- m-hafnium(IV) oxide, Y-Nb pair (Y(Hf)–Nb(Hf)): HSE06 (remark: the host may rearrange around Y_Hf(+1)) complex binding energy (positive = bound) for Fermi level at the host's own trapped hole's level 0.01 eV